{"formula": "Ru(0001)-(2×2) with 0.25 ML of O in hcp sites", "case": "C atom (bonded to 2 H and 2 C; one of 2 alike) of intact adsorbed BuNH2, θ = 0.99 nm⁻²", "xc": "RPBE ΔSCF on r2SCAN+rVV10 geometries", "remark": "its lab check passed, but had no case like this; the hole is probably overscreened in this small cell", "core-level C 1s binding energy (from the Fermi level, calibrated to one measured line) [eV]": 284.97}